According to r2SCAN+rVV10, a sheet of Na2TcI6 [R-3] (3 layers) has a density of states N(E) averaged over approximately EF ± 0.2 eV of 1.180 states/eV per atom.
According to HSE06, monoclinic AlNbO₅Sr [#15] has a calculated energy gap of 4.82 eV.
According to BEEF-vdW, tetragonal Ag₂BeSnTe₄ [#82] has a formation energy per atom of -0.18 eV per atom.
At the PBEsol level, a (0001)-oriented surface of hexagonal Co₃Rh [#194] (4.1 Å film) shows a WF of 5.11 eV.
According to SCAN+rVV10, monoclinic BiPRh₂S₂ [#4] has a strong optical absorption onset E_onset at 10 μm⁻¹ of 1.443 eV, a reflectance (589 nm) of 50.81 %, an index of refraction at 589 nm of 4.892, an absorption index k at 589 nm of 2.251, an index of refraction at 193 nm of 1.476 and an absorption index k at 193 nm of 2.031.
At the r2SCAN+rVV10 level, a neutral S vacancy (site 2 of 2) in Ga8TeSe5S2 [P3m1] (48-atom cell, from the pure elements) (remark: doubtful: it includes the strain energy of another functional's geometry) shows a formation energy of 3.78 eV.
According to PBEsol, a (100)-oriented surface of monoclinic Cl₂CsCu₂I [#11] (7.1 Å film) has a γ_surf of 0.14 J/m2.
According to LDA, orthorhombic Pd₈PtSn₂ [#71] (remark: doubtful: it includes the strain energy of another functional's geometry) has a formation energy per atom of -0.28 eV per atom.
At the HSE12 level, Cd replacing Cu (Cd_Cu) in B2 CuPd [#221] (1 in 16) (remark: doubtful) shows a density of states N(E) averaged over approximately EF ± 0.4 eV of 0.181 states/eV per atom.
At the r2SCAN+rVV10 level, Cl replacing F (Cl_F) (next to 1 Co) in trigonal BiCo₂F₉ [#150] (1 in 27) (remark: not the ground state; doubtful: the cells may differ in a second way, such as a distortion that only some of them made, so their differences needn't come from the stated change) shows a density of states N(E) averaged over approximately EF ± 0.4 eV of 0.070 states/eV per atom and a spin polarization around the Fermi energy of -76.74 %.
At the PBEsol level, a neutral vacancy on the Ag sublattice (V_Ag) (site 1 of 4) in monoclinic Ag₂Al [#8] (36-atom cell, Al-rich) shows a formation energy of 0.81 eV.
At the HSE06 level, Tl replacing Ga (Tl_Ga) in cubic BiGa₄In [#216] (6.25% Tl) shows a density of states N(E) averaged over approximately EF ± 0.4 eV of 0.368 states/eV per atom.
At the HSE06 level, monoclinic As₃Ga₆P₂Sb [#8] shows a shortest interatomic distance d_min of 2.380 angstrom.
At the PBEsol level, orthorhombic Bi₂GeRh₃ [#36] shows a wavenumber of the lowest-lying optical phonon at the Brillouin zone centre (negative if imaginary) of 60.43 cm^-1.
At the r²SCAN level, a neutral vacancy on the Cd sublattice (V_Cd) (site 3 of 3) in rhombohedral AlCd₃InO₆ [#160] (33-atom cell) shows an average outward relaxation of the first-neighbor shell around the defect of 0.045 angstrom and a maximum host-atom displacement of 0.210 angstrom.
At the HSE06 level, a (001)-oriented surface of monoclinic Al₆AuPd₅ [#10] (19.5 Å film) shows a calculated energy gap of 0.00 eV.